{"compound": "alpha-quartz SiO2", "space_group": "P3221", "system": "B on Si's site next to F on O's site, charge -1, spin 1/2, about C1 symmetry, nucleus: O with 2 Si at 1.59 to 1.65 Å, 1.65 Å from the atom with the most spin", "method": "HSE06", "remark": "this charge is never the stable one", "¹⁷O principal hyperfine coupling constant (smallest in magnitude) [MHz]": -113, "principal component of A(¹⁷O) with the second-largest magnitude [MHz]": -114, "principal component of A(¹⁷O) with the largest absolute value [MHz]": -149, "core contribution to the ¹⁷O Fermi contact term [MHz]": 7.26}